First-principles data

Calculations on the ligand transfer O* + SO2Cl2 → O-SO2Cl* + Cl*, which hands Cl to a top W atom (originally bonded to 5 O) on clean monoclinic WO₃(001) surface (1.08 nm² cell) with r2SCAN+rVV10 yield a Bader charge of the reacting W atom at the transition state of 3.13 e, a Bader charge of the reacting O atom at the transition state of -0.90 e, a Bader charge of the reacting S atom at the transition state of 2.96 e and a Bader charge of the reacting Cl atom at the transition state of -0.45 e.

Calculations on the reaction O-H* + WCl6 → O-WCl5* + HCl (first ligand exchange) on hydroxylated α-Al2O3(0001), with 15.3 bridging OH per nm² (1.37 nm² cell) with r2SCAN+rVV10 (remark: the saddle covers only a later part of the step; charges from the smooth valence density) yield a Bader charge of the reacting W atom at the transition state of 2.56 e and a Bader charge of the reacting Cl atom at the transition state of -0.62 e.